{"compound": "K2Nb4Cr2O13", "space_group": "C2/m", "method": "r2SCAN", "magnetic moment [μB/atom]": 0.00}
{"compound": "CuPtMn2", "space_group": "F-43m", "method": "AM05", "remark": "not the ground state", "Fermi-surface average of v_F [10⁵ m/s]": 2.432, "largest atomic spin magnetic moment [Bohr magnetons]": 3.455}